{"formula": "α-quartz silicon dioxide", "sg": "P3_221, no. 154", "case": "pair made of Cu in an interstitial position and a substitutional Al impurity at the Si site, charge +1, spin 1/2, about C1 symmetry, nucleus: Cu with 3 O at 1.86 to 1.99 Å, part of the defect and with the most spin", "xc": "DFT-HSE06", "remark": "transition-metal guests' couplings missed their lab check; the orbital term is left out, and may be large", "dipolar ⁶³Cu hyperfine coupling A_dip (A∥ = A_iso + 2A_dip) [MHz]": -266}
{"formula": "CH2NH* fragmentation step giving CH2* + NH* on a NiAl(110) slab with an Al/Ni mixed termination", "xc": "r2SCAN+rVV10//rev-vdW-DF2", "remark": "the same calculation in rev-vdW-DF2 missed its lab check", "barrier height from the adsorbed reactant to the transition state [eV]": 0.99, "energy of the activated complex relative to the reactant in the gas phase [eV]": -0.39}
{"formula": "low-density amorphous InGaZnO4 (5.53 g/cm³)", "case": "O atom (bonded to 3 In and 1 Zn at 2.15 to 2.19 Å), defect-free, quenched sample 8", "xc": "DFT-r2SCAN", "remark": "such values missed their lab check; a learned potential made the glass", "¹⁷O C_Q [MHz]": 4.77, "quadrupolar asymmetry parameter η_Q": 0.43}
{"formula": "zinc blende carborundum", "case": "substitutional Ni impurity at the Si site, in its lowest form at each charge", "xc": "DFT-HSE06", "remark": "it may have changed its form; not checked against measurements", "ε(+1/0) − E_VBM for the lowest-energy orientation under [110] uniaxial stress at -1% strain [eV]": 0.438, "ε(+1/0) − E_VBM for the lowest-energy orientation under [110] uniaxial stress at +1% strain [eV]": 0.489}